DFT results

formula; space group; case; experiment; functional; remark; calculated band-gap energy [eV]
HfSiO₄; F-43m; (001)-plane biaxial strain: +1%; unstrained HfSiO4 (amorphous): band gap = 6.0 eV; HSE06@PBE; -; 6.34
P; -; sheet; -; MS2; -; 1.17
ZnSiO₃ ilmenite; -; -; -; WC; -; 4.05
Na₂Zr₃Cl₈; R3m; -; -; PBEsol; -; 0.46
W₂MoO₉; P-3m1; -; -; PBE; -; 0.33
ZrNbMoN₃; P2₁/m; +1% uniaxial strain parallel to [001]; -; PBE; -; 0.00
cubic GeTe; -; -; GeTe (amorphous): optical gap = 0.52 eV (298 K, photon energy where absorption coefficient is 100 cm-1); GW (G₀W₀@PBE); doubtful: the gap is so narrow that the bands may be crossed or inverted; 0.12
CuO; P4₂/mmc; +2% uniaxial strain parallel to [100]; -; PBEsol; -; 0.00